{"formula": "trigonal germanium carbide", "sg": "P3m1, #156", "case": "at 20 GPa", "xc": "HSE06@PBE", "calculated lowest direct band-gap energy E_dir [eV]": 4.424}
{"formula": "rhombohedral MgHg4S3Se2", "sg": "R3m, #160", "xc": "MACE-MPA-0 (machine-learned potential)", "GH [GPa]": 14.14, "polycrystalline Young's modulus (Hill) [GPa]": 38.42, "elastic stiffness coefficient c11 [GPa]": 68.95, "elastic stiffness coefficient c12 [GPa]": 34.88, "elastic stiffness coefficient c13 [GPa]": 30.49, "elastic stiffness coefficient c33 [GPa]": 78.25}
{"formula": "orthorhombic intermetallic Gd3Pb7", "sg": "Cmmm, #65", "xc": "PET-OMat-S (machine-learned potential)", "formation enthalpy [eV atom⁻¹]": -0.37}
{"formula": "In6NSb2PAs2", "sg": "Cm", "xc": "GGA-PBEsol", "mean atomic volume [Å^3/atom]": 27.0}
{"formula": "monoclinic MgZnSi2P4O16", "sg": "C2/m, #12", "xc": "mBEEF", "calculated lowest direct band-gap energy E_dir [eV]": 5.522}
{"formula": "trigonal CdMg2ZnS4 (cadmium magnesium zinc sulfide)", "sg": "P3m1, #156", "xc": "optPBE-vdW", "elastic stiffness coefficient c13 [GPa]": 38.28, "elastic stiffness coefficient c33 [GPa]": 102.1, "elastic stiffness coefficient c44 [GPa]": 17.13, "Poisson's ratio (Voigt–Reuss–Hill average)": 0.342, "longitudinal acoustic velocity (polycrystalline average) [km/s]": 5.155, "polycrystalline shear wave velocity [km/s]": 2.527}
{"formula": "monoclinic In3Al2GaN5Sb", "sg": "Cm, #8", "xc": "SCAN+rVV10", "calculated band gap Eg [eV]": 0.00}
{"formula": "trigonal NbTeSe", "sg": "P-3m1, #164", "xc": "HSE06+D3(BJ)", "calculated band gap Eg [eV]": 0.00}